DFT results

- SrCa15YCu31O64 (space group P1): r2SCAN+U formation energy ΔE_cp relative to the most competing phases 21 meV atom⁻¹
- Pd₂AuIn(100) (space group I4/mmm): r2SCAN work function Φ 4.5 eV
- Cs₁₄Ag₇Bi₆AuCl₄₂(1̄12) (space group P1̄): r2SCAN E_surf 0.2 J/m²
- Ca₂AgN(001) (space group Cmcm): r2SCAN (remark: on (001), N next to Ca, H to N) DFT-r2SCAN energy of side-by-side NH₃ dissociation products -1.66 eV
- RbB₄CN₃ (space group Cmcm), neutral N vacancy: r2SCAN with the RPA's correction N vacancy formation energy with RPA correction 7.18 eV
- K₂PdAu₂ (space group Cmce): optB86b-vdW volume per atom 26 A^3/atom
- Ba₃Bi₂O(110) (space group Cmcm): r2SCAN+rVV10 E_surf 0.5 J/m²
- Pb₂GaTaO₆ (space group R3): r2SCAN magnetic moment 0.0 μB/atom
- TaVO5 (space group P4/n): r2SCAN+U magnetic moment 0.0 μB/atom
- Pt₂AgAu₃ (space group Cmcm): r2SCAN+rVV10 magnetic moment 0.0 μB/atom
- Ba₂Zn₂As₂O (space group P4̄m2): r2SCAN+rVV10 E_f -1.4 eV/atom
- Hf₃Sn₂S₈ (space group Pbam): HSE06 calculated lowest direct bandgap 1.46 eV